Computed values

Within r²SCAN, Hf2Te (space group No. 12) is found to have a shear modulus of 42 GPa and a Young's modulus E of 109 GPa.

Ir2S7 (space group No. 59) was studied in r2SCAN+rVV10, where its ΔH_f equals -0.35 eV per atom.

a (111)-oriented MnPd7 surface (space group No. 225) was studied in r²SCAN, where its r²SCAN adsorption energy of H equals -0.68 eV, its r²SCAN adsorption energy of O equals 0.72 eV and its difference in adsorption energies (H minus O) at the r²SCAN level equals -1.40 eV.

Mg3MoO6 (space group No. 146) was studied in HSE06, where its theoretical smallest direct band-gap energy E_g,dir equals 4.03 eV.

Within QSGW, SnSe5 (space group No. 12) is found to have a minimum vertical gap E_g,dir in qsGW of 1.49 eV.

Within r2SCAN+rVV10, interstitial S (S_i) in tantalum tetratelluride (space group No. 130) is found to have a S–host binding energy for a single guest atom of -1.08 eV, an effective volume of one added sulfur atom of 20.9 Å³ and a change in total cell magnetisation on addition of one sulfur atom of 0.00 Bohr magnetons.

The (11-22) surface of BaGeSi3O9 (space group P-6c2) was studied in r²SCAN, where its IE (semilocal DFT) equals 7.35 eV and its CBM depth below vacuum (semi-local functional) equals 2.53 eV.

Within r²SCAN, the (10-12) surface of ScBC (space group P63/mmc) is found to have a surface energy γ of 1.94 J/m^2.

WSi31 (space group No. 8) was studied in HSE06, where its theoretical band gap equals 1.11 eV.

a (001)-oriented HoCo2Ge2 surface (space group No. 139) was studied in r²SCAN (remark: on the Ho side of (001), next to Ho), where its energy of dissociatively adsorbed H2 with adjacent fragments, using the r²SCAN functional equals -0.42 eV.

Within r²SCAN, NdNi2Si2 (space group No. 139) is found to have a shear modulus of 75 GPa and a Young's modulus E of 191 GPa.

Within the study of a defect in HSE06 (with r2SCAN's lattice and size correction), F incorporated on the O sublattice (F_O) in Bi2Ge3O9 (space group No. 176) is found to have a defect acceptor ionization energy E_A − E_V calculated with HSE06 of 3.10 eV, a HSE06 depth of the defect's deepest level from the nearer band edge of 1.54 eV and an E_C − E_D of the dopant (HSE06) of 1.54 eV.

As measured, NbSi2 (P6222) has a density of 5.7 g/cm³ (hexagonal, 298 K). Within PBEsol, hexagonal niobium disilicide is found to have a volumetric mass density of 5.74 g/cm^3, a formation energy with respect to competing phases of -231 meV per atom and a density of states at the Fermi level of 0.38 per eV per atom.

Tb3InS (space group No. 62) was studied in r2SCAN+rVV10, where its shear modulus equals 35 GPa and its Young's modulus E equals 90 GPa.

a (0001)-oriented Y2PI2 surface (space group No. 166) was studied in r2SCAN+rVV10, where its E_vac − E_F equals 3.97 eV.

Within HSE06, AlVO3 (space group No. 148) is found to have a theoretical smallest direct band-gap energy E_g,dir of 3.20 eV, a volumetric mass density of 4.51 g/cm^3 and a formation energy with respect to competing phases of 21 meV per atom.